Computed values

H-terminated Si(110) (one H per surface Si atom), etch step (*Si)(*SiH)2SiF + HF(g) + HF(g) → (*SiH)2SiF2 + *SiH + HF(g) (HF breaking the Si-Si back bond, with a second HF as the proton's relay), 1.25 nm² cell by r2SCAN+rVV10 => outward surface dipole change per cell from before to after the step, with any gas-phase product removed -0.15 e Å
α-cristobalite SiO2(101) with 4.9 single silanols per nm², reaction O-H* + SiMeCl3 → O-SiMeCl2* + HCl (first ligand exchange), 1.63 nm² cell by r2SCAN+rVV10 => outward dipole moment change Δμ per cell after the reaction step, relative to the surface before it, excluding any gas-phase product 0.11 e Å